DFT results

LaYIr$_2$Ge$_4$ in Immm, no. 71; r2SCAN meta-GGA; Ir 5d electron count per atom (filled states) 8.0; mean energy of the filled iridium 5d states measured from the Fermi level -2.99 eV; Ge 4s electron count per atom (filled states) 1.4; mean energy of the filled germanium 4s states measured from the Fermi level -8.84 eV; Ge 4p electron count per atom (filled states) 2.8; mean energy of the filled germanium 4p states measured from the Fermi level -3.25 eV
Zr$_4$PdCu$_3$ in Cm, no. 8; r2SCAN meta-GGA; unscreened Drude ħω_p 2.10 eV; minimum Drude plasma frequency over polarization directions 1.86 eV; energy of the lowest plasmon mode 14.93 eV; quasi-static Q$_{LSPR}$ (−ε$_1$/ε$_2$) at 633 nm 0.36; total solar absorptance of an opaque surface 40 %; visible light transmission (VLT) through a 10 nm film 28 %
Ni3Sn-type cerium trialuminide; r2SCAN meta-GGA; plasma frequency 2.75 eV; r.m.s. Fermi speed 2.80 ×10⁵ m/s; ρλ 21.7 ×10⁻¹⁶ Ω m²; min. plasma freq. 2.11 eV; highest plasma frequency ω$_p$ in any direction 3.71 eV; ρλ product along the best axis 13.6 ×10⁻¹⁶ Ω m² [experimental value: CeAl3 (phase not stated): plasma energy 4 eV (10 K, Drude, unrenormalised, above coherence temperature, optical conductivity)]
Ca$_2$Ni$_4$AlGe$_3$ in P$\bar{4}$m2, no. 115; r2SCAN meta-GGA; interband ε$_2$ at 3 eV 7.3; interband ε$_2$ at 5 eV 6.8
Ag$_2$Nb$_3$TeS$_6$ in Amm2, no. 38; r2SCAN meta-GGA; mean energy of the filled tellurium 5p states measured from the Fermi level -2.67 eV; S 3p electron count per atom (filled states) 4.4; mean energy of the filled sulfur 3p states measured from the Fermi level -3.79 eV
Tm5V2O12 in C2/m; r2SCAN+U; electron DOS effective mass 22 m₀; effective density of states in the conduction band at 300 K 2.7e+21 per cm³; energy difference from the first conduction band to the next with the same spin 0.30 eV; hole effective mass 9.8 m₀; density-of-states mass m$_d$* for holes 13 m₀; effective valence band density of states (300 K) 1.1e+21 per cm³
Ce$_6$Os$_2$Pb in C2/m, no. 12; r2SCAN meta-GGA; resistivity × MFP, worst axis 34.5 ×10⁻¹⁶ Ω m²; transport spin polarization P$_t$ -50 %
Mn$_6$SiB$_2$ in Immm, no. 71; r2SCAN meta-GGA; average Bader volume of Mn 10.5 Å3; average Bader volume of Si 13.9 Å3; average Bader volume of B 8.6 Å3
Zr$_4$C$_2$Se in R$\bar{3}$m, no. 166; r2SCAN meta-GGA; magnetization M 0.04 μB per atom
Na$_5$Eu$_4$Si$_4$O$_{16}$F in I$\bar{4}$, no. 82; r2SCAN meta-GGA; Eu 5d electron count per atom (filled states) 1.2; centroid of the occupied Eu 5d PDOS (E$_{VBM}$ = 0) -3.06 eV; Eu 4f electron count per atom (filled states) 6.2; centroid of the occupied Eu 4f PDOS (E$_{VBM}$ = 0) -0.79 eV; Si 3p electron count per atom (filled states) 0.9; centroid of the occupied Si 3p PDOS (E$_{VBM}$ = 0) -3.87 eV
Ba$_5$Cu$_2$In in I4/mcm, no. 140; r2SCAN meta-GGA; ΔE$_f$ -0.14 eV/atom
YMgGe in I4/mmm, no. 139; r2SCAN meta-GGA; CIELAB lightness L* 71; CIE a* -2; CIE b* 0.00; chroma C* 2
C$_{17}$H$_{18}$N$_2$S$_2$ in P$\bar{1}$, no. 2; r2SCAN+rVV10; C–H nearest-neighbor distance 1.08 Å; C–N nearest-neighbor distance 1.32 Å; first-neighbor distance r(C–C) 1.39 Å; C–S nearest-neighbor distance 1.82 Å
B2CuRh5Y2 in No. 127; r2SCAN meta-GGA; unscreened Drude ħω_p 4.05 eV; minimum Drude plasma frequency over polarization directions 3.05 eV; energy of the lowest plasmon mode 13.08 eV; quasi-static Q$_{LSPR}$ (−ε$_1$/ε$_2$) at 633 nm 0.08; total solar absorptance of an opaque surface 44 %; visible light transmission (VLT) through a 10 nm film 24 %
La6Si2Te3S in C2/m; r2SCAN+rVV10; La 5d electron count per atom (filled states) 2.0; mean energy of the filled lanthanum 5d states measured from the Fermi level -2.63 eV; La 4f electron count per atom (filled states) 0.2; mean energy of the filled lanthanum 4f states measured from the Fermi level -1.98 eV; Si 3p electron count per atom (filled states) 3.0; mean energy of the filled silicon 3p states measured from the Fermi level -1.32 eV
Ca$_3$Cu$_2$Ni(PO$_4$)$_4$ in P2$_1$, no. 4; r2SCAN+U; magnetic moment at the Ni site 1.70 μ_B